Calculated properties

FeTl<sub>2</sub>BiO<sub>6</sub> (space group R3, no. 146)
functional: MACE-MPA-0 (machine-learned potential)
remark: not the ground state
lowest optical phonon at the zone centre (negative if imaginary): 67.23 cm⁻¹

Cd<sub>4</sub>S<sub>3</sub>Te (space group C2/c, no. 15)
functional: PET-OMat-S (machine-learned potential)
lowest optical phonon at the zone centre (negative if imaginary): -39.81 cm⁻¹

TaMo15 (space group Pm-3m)
functional: HSE06
lowest optical phonon at the zone centre (negative if imaginary): 137.1 cm⁻¹

Ti<sub>4</sub>Te<sub>5</sub>S (space group C2/m, no. 12)
functional: PET-MAD-S 1.6 (machine-learned potential)
lowest optical phonon at the zone centre (negative if imaginary): 52.99 cm⁻¹

RuNiAl2 (space group P4/mmm)
functional: optB86b-vdW
lowest optical phonon at the zone centre (negative if imaginary): 160.9 cm⁻¹

Pt<sub>3</sub>Rh (space group Pm-3m, no. 221), +2.4% biaxial strain in the (001) plane, other dimensions held
functional: PET-OMat-S (machine-learned potential)
lowest optical phonon at the zone centre (negative if imaginary): 101.1 cm⁻¹

C12Cl8N4O2 (space group C2/m)
functional: SevenNet-l3i5+D3(BJ) (machine-learned potential)
lowest optical phonon at the zone centre (negative if imaginary): -80.39 cm⁻¹

GdZn2Ge2 (space group I4/mmm)
functional: PET-OMat-S (machine-learned potential)
lowest optical phonon at the zone centre (negative if imaginary): 55.85 cm⁻¹

CoIn<sub>4</sub> (space group Ibam, no. 72)
functional: PET-OMat-S (machine-learned potential)
lowest optical phonon at the zone centre (negative if imaginary): 44.16 cm⁻¹

InRhCo2C (space group P4/mmm)
functional: SevenNet-0 (machine-learned potential)
lowest optical phonon at the zone centre (negative if imaginary): -77.46 cm⁻¹

SnIn<sub>2</sub> (space group Fm-3m, no. 225), on the lattice of In2Ge
functional: r2SCAN
lowest optical phonon at the zone centre (negative if imaginary): 111.5 cm⁻¹

BiIn<sub>2</sub>Te (space group R-3m, no. 166)
functional: PBEsol
lowest optical phonon at the zone centre (negative if imaginary): 69.43 cm⁻¹

TiNb5B3 (space group R3)
functional: PET-OMat-S (machine-learned potential)
lowest optical phonon at the zone centre (negative if imaginary): 169.0 cm⁻¹

C<sub>10</sub>H<sub>2</sub>Cl<sub>2</sub>O<sub>2</sub>S<sub>2</sub> (space group P2<sub>1</sub>/c, no. 14), at 2 GPa
functional: rVV10
lowest optical phonon at the zone centre (negative if imaginary): 14.61 cm⁻¹

ScSbSe<sub>3</sub>, freestanding sheet, +1.6% biaxial strain in its plane
functional: LDA
lowest optical phonon at the zone centre (negative if imaginary): 59.67 cm⁻¹

K4IrS4 (space group C2/m)
functional: MACE-MPA-0 (machine-learned potential)
remark: not the ground state
lowest optical phonon at the zone centre (negative if imaginary): 47.76 cm⁻¹

W7Ni (space group I4/mmm)
functional: EAM (force field)
lowest optical phonon at the zone centre (negative if imaginary): 124.4 cm⁻¹

Ga<sub>2</sub>Ni<sub>2</sub>Y (space group Fddd, no. 70)
functional: PBEsol
lowest optical phonon at the zone centre (negative if imaginary): 42.15 cm⁻¹

cubic perovskite cesium tin chloride
functional: r2SCAN
lowest optical phonon at the zone centre (negative if imaginary): -70.97 cm⁻¹

GaIn<sub>3</sub>P<sub>4</sub> (space group Amm2, no. 38)
functional: r2SCAN
lowest optical phonon at the zone centre (negative if imaginary): 55.63 cm⁻¹

In2AlAs3 (space group Cm)
functional: SevenNet-0 (machine-learned potential)
lowest optical phonon at the zone centre (negative if imaginary): 47.96 cm⁻¹

AlTi<sub>2</sub>BaO<sub>6</sub> (space group Cm, no. 8)
functional: MACE-MPA-0 (machine-learned potential)
lowest optical phonon at the zone centre (negative if imaginary): -31.71 cm⁻¹

PbMgSeTe (space group Pmn21)
functional: PET-OMat-S (machine-learned potential)
lowest optical phonon at the zone centre (negative if imaginary): 24.04 cm⁻¹

MoRu2Ni (space group P4/mmm)
functional: LDA
lowest optical phonon at the zone centre (negative if imaginary): 133.5 cm⁻¹

Lu<sub>3</sub>S<sub>4</sub> (space group I-43d, no. 220)
functional: MACE-MPA-0 (machine-learned potential)
lowest optical phonon at the zone centre (negative if imaginary): 43.34 cm⁻¹

HgPtBa<sub>2</sub>N (space group P4/mmm, no. 123)
functional: LDA
lowest optical phonon at the zone centre (negative if imaginary): 28.58 cm⁻¹

NbInF<sub>5</sub> (space group Imma, no. 74)
functional: PET-MAD-S 1.6 (machine-learned potential)
lowest optical phonon at the zone centre (negative if imaginary): -38.17 cm⁻¹

AgCs<sub>2</sub>GeBr<sub>5</sub>Cl (space group I4mm, no. 107)
functional: HSE06
lowest optical phonon at the zone centre (negative if imaginary): 31.47 cm⁻¹

BaCd2P2 (space group P-3m1), +1.5% biaxial strain in the (11-20) plane
functional: r2SCAN
lowest optical phonon at the zone centre (negative if imaginary): 67.18 cm⁻¹

Al<sub>4</sub>Cu<sub>3</sub>Co (space group P4/mmm, no. 123)
functional: MACE-MPA-0 (machine-learned potential)
lowest optical phonon at the zone centre (negative if imaginary): 88.97 cm⁻¹

2H-zinc sulfide, -1.5% biaxial strain in the (11-20) plane
functional: PBEsol
lowest optical phonon at the zone centre (negative if imaginary): 65.57 cm⁻¹

VTa<sub>3</sub>N<sub>5</sub> (space group Cm, no. 8)
functional: MACE-MPA-0 (machine-learned potential)
lowest optical phonon at the zone centre (negative if imaginary): 68.03 cm⁻¹